[transition-state theory on rev-vdW-DF2//r²SCAN+rVV10] hydroxylated (-111) surface of monoclinic ZrO2, with 4.5 bridging OH groups per nm², reaction O-H* + MoOCl4 → O-MoOCl3* + HCl, lateral cell area 1.33 nm², under 10 Pa of gas (remark: this method missed its lab check on sticking probabilities; a lower path may exist): log10 of the reaction probability per collision (250 °C) = 0.0
[PBE0-D3(BJ)//ωB97X-D3(BJ)] gas-phase dissociative electron attachment e⁻ + Ge(vinyl)3 → Ge(vinyl)2 + C2H3⁻ (remark: not checked against measurements): thermochemical threshold energy at 0 K = 1.84 eV
[GGA-PBEsol] BaSnO3 crystallized in a perovskite lattice, (110) film at +2% biaxial strain, space group Ibam, pseudocubic axes a ≤ b (remark: the same calculation in r2SCAN+rVV10 missed its lab check; its symmetry isn't settled; the gap is narrow, which makes responses unsure; r2SCAN+rVV10 missed a lab check of how strain shifts anatase's soft mode): soft-mode share of the ionic permittivity along a = 0.27, soft-mode share of the ionic permittivity along b = 0.27, soft-mode share of the ionic permittivity along c = 0.36
[r²SCAN] amorphous-phase In2O3, In atom (neighbours O at 2.10, 2.14, 2.20, 2.21 and 2.32 Å; nearest metal In at 3.25 Å; 4.85 Å from the defect) at an O vacancy (charge +1; the missing O was bonded to 4 In; nearest metals In at 1.9 Å, In at 2.2 Å, In at 2.2 Å, In at 2.7 Å and In at 4.0 Å) (remark: a learned potential made the glass; it may ionize in a larger cell; this form is never the stable one in HSE06): net s spin on the atom (in its PAW sphere) = 0.003 electrons, net p spin on the atom (in its PAW sphere) = 0.001 electrons, net d spin on the atom (in its PAW sphere) = 0.001 electrons
[r²SCAN] Sn at the Σ19 (116)[1-10] symmetric tilt grain boundary in bcc Mo, solute coverage of one atom per 0.61 nm² (remark: this method missed its lab check): segregation energy from a substitutional site in bulk Mo (negative if bound) (most stable site) = -1.16 eV
[rev-vdW-DF2//r²SCAN+rVV10] In(NMe2)3 adsorbed on hydroxylated wurtzite ZnO(0001), with 5.6 bridging OH per nm², undissociated, 0.92 molecules/nm² (remark: not checked against measurements; the slab has an unscreened polarization field; counts from the monomer, though the vapour can be largely dimers; a bond of the surface opens): adsorption energy (negative if bound) = -3.22 eV
[HSE06 on r²SCAN geometries] amorphous InGaZnO4 of low density (5.53 g/cm³), O atom (bonded to 2 In and 2 Zn; 2.82 Å from the defect) at an O vacancy holding one H (charge +1; as H on metal; the missing O was bonded to 1 In, 1 Ga and 2 Zn; nearest metals Ga at 1.9 Å, Zn at 2.0 Å, In at 2.3 Å, Zn at 2.6 Å and Ga at 3.5 Å) (remark: such values missed their lab check; a learned potential made the glass): quadrupole coupling C_Q of ¹⁷O = 2.37 MHz
[r²SCAN ΔSCF] monoclinic ZrO2(010) between TiN(001) electrodes with 5.5 more O per nm², O atom (bonded to 1 Ti at 2.01 Å and 3 Zr at 2.30 to 2.48 Å; 4.0 Å from the defect's centre; 2.1 Å into the monoclinic ZrO2(010) from the electrode's outer plane) at an O vacancy (2.0 Å into the monoclinic ZrO2(010) from the electrode's outer plane) in a stack (remark: atoms' shifts narrowly missed their lab check; one small model of the interface; includes a wider rearrangement of the stack; atoms move off their sites; the defect has rebonded away from its first site): core-level O 1s binding-energy shift (relative to the same atom without the defect) = -0.16 eV